Computed values

## Ti-site-substituted SrTiO₃ in the perovskite structure (1 Zr per 4 f.u.), stress-free, space group P1, pseudocubic axes a ≤ b ≤ c
PBEsol on r²SCAN+rVV10 geometries results
remark: not checked against measurements; its symmetry isn't settled
avg. Ti Born effective charge (BEC, aa component): 6.76 e
mean Born charge of titanium in the b direction: 6.75 e
mean titanium Born dynamical charge along c: 6.20 e
avg. O Born effective charge (BEC, aa component): -3.06 e
mean Born charge of oxygen in the b direction: -3.06 e
mean oxygen Born dynamical charge along c: -2.97 e

## rutile-type TiO₂ with 2 substitutional Y on the Ti sublattice and 1 vacancy on the O sublattice per 8-formula-unit cell, lowest-energy configuration found, (101) film coherently strained to SnO₂, space group P1, ideal rutile axes
PBEsol on r²SCAN+rVV10 geometries results
remark: not checked against measurements
avg. Ti Born effective charge (BEC, aa component): 5.16 e
mean Born charge of titanium in the b direction: 5.14 e
mean titanium Born dynamical charge along c: 5.91 e
avg. Y Born effective charge (BEC, aa component): 4.05 e
mean Born charge of yttrium in the b direction: 4.04 e
mean yttrium Born dynamical charge along c: 4.74 e

## rutile TiO₂, (100) film clamped to the lattice of RhO2, space group Pnn2, the ideal rutile cell's axes
PBEsol on r²SCAN+rVV10 geometries results
remark: not checked against measurements
avg. Ti Born effective charge (BEC, aa component): 6.46 e
mean Born charge of titanium in the b direction: 6.26 e
mean titanium Born dynamical charge along c: 6.85 e
avg. O Born effective charge (BEC, aa component): -3.23 e
mean Born charge of oxygen in the b direction: -3.13 e
mean oxygen Born dynamical charge along c: -3.43 e

## 4-formula-unit SrTiO₃ perovskite supercell with 1 La substituted for Sr and 1 Al for Ti, lowest-energy arrangement identified, (001) epitaxial film, biaxial misfit strain -1%, P2, apc ≤ bpc
PBEsol on r²SCAN+rVV10 geometries results
remark: not checked against measurements; for one orientation of the dopants
avg. Ti Born effective charge (BEC, aa component): 6.38 e
mean Born charge of titanium in the b direction: 6.67 e
mean titanium Born dynamical charge along c: 6.32 e
avg. Al Born effective charge (BEC, aa component): 3.92 e
mean Born charge of aluminum in the b direction: 3.84 e
mean aluminum Born dynamical charge along c: 3.96 e

## Sc-substituted rutile TiO₂ with interstitial lithium (8-f.u. supercell, 2 Sc_Ti, 2 Li_i), lowest-energy configuration found, relaxed to zero stress, space group C2, parent rutile axes with a ≤ b
PBEsol on r²SCAN+rVV10 geometries results
remark: not checked against measurements
avg. Ti Born effective charge (BEC, aa component): 5.20 e
mean Born charge of titanium in the b direction: 5.55 e
mean titanium Born dynamical charge along c: 6.40 e
avg. Sc Born effective charge (BEC, aa component): 4.17 e
mean Born charge of scandium in the b direction: 4.16 e
mean scandium Born dynamical charge along c: 5.03 e

## rutile TiO₂ with 1 Ti replaced by Al and 1 by Sb in a supercell of 8 formula units, stress-free Imm2 phase, lowest-energy configuration sampled, parent rutile axes ordered a ≤ b
PBEsol on r²SCAN+rVV10 geometries results
remark: not checked against measurements
avg. Ti Born effective charge (BEC, aa component): 5.76 e
mean Born charge of titanium in the b direction: 5.76 e
mean titanium Born dynamical charge along c: 7.10 e
avg. Sb Born effective charge (BEC, aa component): 5.88 e
mean Born charge of antimony in the b direction: 5.88 e
mean antimony Born dynamical charge along c: 5.16 e

## anatase-type TiO₂ doped with 1 Ti-site Gd and 1 O-site F per 8 formula units, minimum-energy configuration among those tried, stress σ = 0, SG Cm, ideal anatase axes a ≤ b
PBEsol on r²SCAN+rVV10 geometries results
remark: not checked against measurements
avg. Ti Born effective charge (BEC, aa component): 6.02 e
mean Born charge of titanium in the b direction: 6.44 e
mean titanium Born dynamical charge along c: 5.53 e
avg. Gd Born effective charge (BEC, aa component): 3.54 e
mean Born charge of gadolinium in the b direction: 4.28 e
mean gadolinium Born dynamical charge along c: 4.37 e

## Sr-site-substituted SrTiO₃ in the perovskite structure (4 Ca per 8 f.u.), single SQS, (001) film under +2% biaxial strain, space group Pm, pseudocubic axes a ≤ b
PBEsol on r²SCAN+rVV10 geometries results
remark: not checked against measurements; for one orientation of the dopants
avg. Ti Born effective charge (BEC, aa component): 5.51 e
mean Born charge of titanium in the b direction: 6.04 e
mean titanium Born dynamical charge along c: 6.72 e
avg. O Born effective charge (BEC, aa component): -2.70 e
mean Born charge of oxygen in the b direction: -2.87 e
mean oxygen Born dynamical charge along c: -3.07 e

## anatase-phase TiO₂ with 4 Ga substituted for Ti and 2 O atoms removed in a cell of 8 formula units, lowest in energy of the arrangements tried, cell shape and volume relaxed, space group P1, parent anatase cell axes with a ≤ b
PBEsol on r²SCAN+rVV10 geometries results
remark: not checked against measurements; the anatase cell is probably only metastable; the anatase cell is partly reconstructed
avg. Ti Born effective charge (BEC, aa component): 4.53 e
mean Born charge of titanium in the b direction: 5.10 e
mean titanium Born dynamical charge along c: 5.62 e
avg. Ga Born effective charge (BEC, aa component): 3.44 e
mean Born charge of gallium in the b direction: 3.31 e
mean gallium Born dynamical charge along c: 3.31 e

## rutile TiO2 with 1 Ca for Ti and 2 interstitial H in 16 formula units, lowest arrangement found, stress-free, space group P1, the ideal rutile cell's axes a ≤ b
PBEsol on r²SCAN+rVV10 geometries results
remark: not checked against measurements; the rutile cell can't hold a distortion that may lower it
avg. Ti Born effective charge (BEC, aa component): 5.84 e
mean Born charge of titanium in the b direction: 5.91 e
mean titanium Born dynamical charge along c: 7.09 e
avg. Ca Born effective charge (BEC, aa component): 2.71 e
mean Born charge of calcium in the b direction: 2.81 e
mean calcium Born dynamical charge along c: 2.87 e

## (101)-oriented TiO₂/SiO₂ superlattice in the rutile structure, period of 1 + 3 cation planes, relaxed to zero stress, P21, referred to the parent rutile axes
PBEsol on r²SCAN+rVV10 geometries results
remark: not checked against measurements
avg. Ti Born effective charge (BEC, aa component): 5.87 e
mean Born charge of titanium in the b direction: 6.23 e
mean titanium Born dynamical charge along c: 5.04 e
avg. Si Born effective charge (BEC, aa component): 3.95 e
mean Born charge of silicon in the b direction: 3.89 e
mean silicon Born dynamical charge along c: 4.64 e

## rutile TiO₂ with 2 Ti replaced by Ga and 1 by Mo in a supercell of 8 formula units, stress-free Imm2 phase, lowest-energy configuration sampled, parent rutile axes ordered a ≤ b
PBEsol on r²SCAN+rVV10 geometries results
remark: not checked against measurements
avg. Ti Born effective charge (BEC, aa component): 5.56 e
mean Born charge of titanium in the b direction: 5.56 e
mean titanium Born dynamical charge along c: 6.59 e
avg. Mo Born effective charge (BEC, aa component): 6.73 e
mean Born charge of molybdenum in the b direction: 6.73 e
mean molybdenum Born dynamical charge along c: 8.11 e